Simulation summary

When Sc₃Au₂CuZn₃ (space group P6̄2m) is calculated with SCAN+rVV10, the N(E) within ~0.2 eV of EF is 0.579 states/eV per atom. We ran HSE03 on the (001) surface of Mg₃Pd₃Ga₂ (space group Cmcm) (13.1 Å thick film) and found that its N(E) within ~0.2 eV of EF is 0.302 states/eV per atom. We ran r²SCAN+rVV10 on SnTe₃ (space group P4/mmm) and found that its N(E) within ~0.2 eV of EF is 0.466 states/eV per atom. When the (101̄0) surface of Ca₃NiIn₃Ge₂ (space group P6̄2m) (18.9 Å thick film) is calculated with r2SCAN meta-GGA, the N(E) within ~0.2 eV of EF is 0.447 states/eV per atom. We ran r²SCAN+rVV10 on the (001) surface of MgZrRh (space group Pnma) (4.1 Å thick film) and found that its N(E) within ~0.2 eV of EF is 0.818 states/eV per atom. We ran r2SCAN meta-GGA on the (112̄0) surface of BaAuO₂ (space group P6₃/mmc) (4.2 Å thick film) (remark: doubtful: a missing or small moment may come from starting with too little spin, or none) and found that its N(E) within ~0.2 eV of EF is 1.714 states/eV per atom. When the (110) surface of TiNi₂Ga (space group P4/mmm) (8.5 Å thick film) is calculated with DFT (PBEsol), the N(E) within ~0.2 eV of EF is 0.790 states/eV per atom. When the (100) surface of LaCo₂P₂ (space group P4/nmm) (8.0 Å thick film) is calculated with r2SCAN meta-GGA (remark: doubtful), the N(E) within ~0.2 eV of EF is 0.501 states/eV per atom, the largest local magnetic moment (spin contribution) is 0.000 Bohr magnetons and the degree of spin polarisation around EF is -12.71 %.